Computed values

We ran a collision-limit estimate on r2SCAN-D4//PBE0-D3(BJ) on the gas-phase reaction SiF3(acac) → SiF3 + acac (acac: acetylacetonato) (remark: not checked against measurements) and found that its log10 k∞ (s⁻¹), upper bound, 200 °C is -28.5, its log10 k∞ (s⁻¹), upper bound, 300 °C is -19.9 and its log10 k∞ (s⁻¹), upper bound, 400 °C is -13.8.
We ran r2SCAN with semicore states on an O atom (bonded to 2 In and 1 Zn at 2.04 to 2.08 Å) in amorphous ternary oxide containing indium and zinc in a mole ratio of 5 to 1 (quenched structure 2, no defects) (remark: such values missed their lab check; a learned potential made the glass) and found that its ¹⁷O C_Q is 2.70 MHz.
When an O atom (bonded to 1 In, 1 Ga and 2 Zn; 3.69 Å from the defect) at an O vacancy holding one H (charge -1; as H on metal; the missing O was bonded to 1 In, 1 Ga and 2 Zn; nearest metals Ga at 1.5 Å, Zn at 1.9 Å, Zn at 2.6 Å, In at 2.7 Å and Ga at 3.6 Å) in amorphous In-Ga-Zn oxide (In:Ga:Zn = 1:3:2) is calculated with DFT (r2SCAN) (remark: not checked against measurements; a learned potential made the glass; it may ionize in a larger cell; metals trap two of the electrons, and in HSE06 such forms are almost never as stable as charge +1; without the cell's charged background, about 0.2 eV higher per unit of positive charge; with the core hole its sign may differ), the O 1s binding energy shift in the initial-state approximation, relative to the O mean in the pristine film is 0.17 eV and the initial-state contribution to the O 1s binding energy shift, referenced to the same atom with no defect present is -0.09 eV.
When the gas-phase dissociative ionization e⁻ + MoMe(CO)3 → MoMe(CO)2 + CO⁺ + 2 e⁻ is calculated with B2GP-PLYP-D3(BJ)//ωB97X-D3(BJ) (remark: not checked against measurements), the reaction threshold energy from thermochemistry at 0 K is 15.76 eV.
When Nb substituting for Zr at the I2 intrinsic stacking fault on (0001) in Zr (space group P63/mmc) is calculated with RPBE on r2SCAN geometries (remark: not checked against measurements), the ΔE_seg (site adjacent to the fault plane, nearest position, negative = segregation favored) is -0.101 eV.
When Cl substituting for Ru at the metastable form of the coincidence interface of RuAl(110) with O-terminated α-quartz SiO2(0001) (substituting for Ru 0.7 Å from the interface plane, one solute atom per 1.26 nm², matched at 10:6 surface cells, rotated by 0°, SiO2 strained by 1.1% and -1%) is calculated with DFT (r2SCAN) (remark: not checked against measurements; an idealized interface, with no sites tried inside the SiO2; the partner has distorted; the clean interface may be only metastable; the host has moments that may be an artifact; the interface was relaxed in a higher electronic state; it has split into two defects; the solute relaxes over 1 Å off that site), the solute binding energy relative to a substitutional site in bulk RuAl, negative if bound is -5.38 eV.
When the dissociative attachment process e + SnF4 → F⁻ + SnF3 in the gas phase is calculated with PBE0-D3(BJ)//ωB97X-D3(BJ) (remark: not checked against measurements), the reaction threshold energy from thermochemistry at 0 K is 1.15 eV.
When Sr-doped polar orthorhombic HfO2 (Pca2₁) with Sr on 3.12% of cation sites and charge-compensating vacancies on 1.56% of O sites (zero pressure, single Hf31SrO63 SQS realization, uniform (no nucleation or domain walls) switching through the tetragonal phase) is calculated with r2SCAN+rVV10, the cell volume per cation at the saddle point is 33.40 Å^3 and the computed band gap Eg (at the transition state) is 4.37 eV.